triclinic Y$_8$GaAl$_2$ (P$\bar{1}$), neutral Al$_\text{i}$, 33 atoms/cell by r²SCAN => average DOS within approximately ±0.4 eV of the Fermi level 0.905 states/eV per atom
trigonal GaBNP (P3m1), neutral B$_\text{Ga}$, vs. pure elements, 36 atoms/cell by PBEsol => defect formation energy 0.80 eV
Ta5B2P (Fmmm), Hf substituting for Ta (4-fold site), 1 in 20 by LDA (remark: doubtful: it includes the strain energy of another functional's geometry) => ΔE$_{sub}$ 0.49 eV
L12 CrPt$_3$ (111), film thickness 8.9 Å by r²SCAN (remark: doubtful) => surface energy σ 1.89 J/m2
trigonal HgGeS (11$\bar{2}$0) (P3m1), film thickness 5.3 Å by LDA (remark: doubtful: it includes the strain energy of another functional's geometry) => surface energy σ 0.42 J/m2
TiS (I41md), (100) surface, 11.2 Å film by r²SCAN => average nearest-neighbor distance ⟨d$_{NN}$⟩ 2.424 Å, vertical distance between the film's topmost and bottommost nuclei 9.934 Å, minimum nearest-neighbour distance 2.305 Å
cubic GaAlGe (110) (F$\bar{4}$3m), film thickness 6.6 Å by LDA => theoretical energy gap 0.00 eV
FeSi2, (110) film, about 8 Å thick by WC => workfunction 4.83 eV
orthorhombic TlMnCl$_3$ (001) (Pnma), film thickness 21.7 Å by HSE06 => conduction band minimum below the vacuum level 3.24 eV
trigonal MnNiSe$_2$ (P$\bar{3}$m1) by HSE06 (remark: doubtful) => maximum spin magnetic moment on a single atom 4.400 Bohr magnetons
cubic HfWZn$_4$ (F$\bar{4}$3m) by LAK (remark: doubtful: the average over energy may be far from the value at the Fermi level itself, and can even change the other way) => average DOS within approximately ±0.4 eV of the Fermi level 0.517 states/eV per atom
Ba2CaB2Se2S4 (P-1) by HSE06 => alloy formation enthalpy from the C2/m parent compounds Ba$_2$CaB$_2$S$_6$ and Ba$_2$CaB$_2$Se$_6$ 4.231 meV per atom
hexagonal TiMo$_3$N$_4$ (P6$_3$/mmc), O$_\text{N}$ (next to 6 Mo), substitution level 1/16 by HSE06 (remark: doubtful: it includes the strain energy of another functional's geometry) => ΔE$_{sub}$ -1.19 eV
orthorhombic Ba$_2$Pd$_4$SnSb$_3$ (C222), Ni$_\text{Pd}$ (site 2 of 3), substitution level 1/12 by LDA => average DOS within approximately ±0.4 eV of the Fermi level 0.544 states/eV per atom
tetragonal Ag$_9$Cu (110) (P4/m), film thickness 4.5 Å by r2SCAN+D3(BJ)-ATM+SOC (remark: doubtful: the k-mesh, or the interpolation on it, may be too coarse) => workfunction 4.07 eV
Y2MnPt3Si4 (P-4m2), Ni substituting for Mn, 1 in 4 by r²SCAN => a-axis length 4.103 Å, unit-cell parameter c 10.09 Å, average distance from the dopant site to its 4 nearest neighbors 2.362 Å, change in average atomic volume 1.984 %
hexagonal Y$_2$TeSe (P6$_3$/mmc) by HISS => average DOS within approximately ±0.4 eV of the Fermi level 0.291 states/eV per atom
Al3InAsSb3 (Cm) by HSE06 (remark: doubtful: it includes the strain energy of another functional's geometry) => alloy formation enthalpy from the I$\bar{4}$2m parent compounds In$_4$AsSb$_3$ and Al$_4$AsSb$_3$ 2.988 meV per atom
tetragonal Co$_4$Pt$_5$Zn (P4/mmm), Fe$_\text{Pt}$ (site 1 of 3), 20% Fe substitution by r2SCAN-L => average DOS within approximately ±0.4 eV of the Fermi level 0.744 states/eV per atom, spin polarization ratio near the Fermi energy -54.77 %, net spin magnetic moment per cell 11.43 Bohr magnetons, maximum spin magnetic moment on a single atom 2.783 Bohr magnetons
tetragonal Hf$_2$TiGe$_2$ (100) (P4/mbm), film thickness 10.3 Å by LDA (remark: doubtful: it includes the strain energy of another functional's geometry) => surface energy σ 2.68 J/m2
Ga4BNP4 (Cm) by PBEsol => a-axis length 11.67 Å, length of lattice vector b 3.593 Å, unit-cell parameter c 8.851 Å, volumetric mass density 4.363 g/cm3, average nearest-neighbor distance ⟨d$_{NN}$⟩ 2.055 Å, conventional unit-cell parameter β 118.7 deg
Ta5Ru3 (P4/mmm), (110) surface, 4.5 Å film by HSE06 => theoretical energy gap 0.00 eV
Sn$_2$HfF$_8$, Ga$_\text{Sn}$ in a sheet, substitution level 1/8 by HISS => theoretical widest band gap in the vicinity of the Fermi level 3.203 eV, theoretical HOMO-LUMO gap 3.203 eV, net spin magnetic moment per cell 1 Bohr magnetons, maximum spin magnetic moment on a single atom 0.239 Bohr magnetons
trigonal Sr$_3$HfFe$_2$O$_9$ (P$\bar{3}$m1), neutral V$_\text{Fe}$, 45 atoms/cell by HSE06 => theoretical widest band gap in the vicinity of the Fermi level 0.344 eV, theoretical HOMO-LUMO gap 0.000 eV, net spin magnetic moment per cell 16 Bohr magnetons, maximum spin magnetic moment on a single atom 3.174 Bohr magnetons